Calculated properties

According to r2SCAN, monoclinic Li4MgHg (P21/m) has a bulk modulus B of 25 GPa.

At the HSE06, as a correction to r2SCAN+rVV10 level, the (100) surface of KInTe2 (I4/mcm) (remark: about 2.2 eV less on a face of like energy) shows an ionization energy of the lowest-energy surface (HSE06) of 5.74 eV and an E_vac − EC (HSE06) of 4.02 eV.

According to r2SCAN, triclinic Ag24Mg7VF48 (P-1) has an atomic volume of 13 Å^3/atom.

At the optB86b-vdW level, triclinic YPSe4 (P-1) shows an E_exf per unit area of 19.5 meV Å⁻².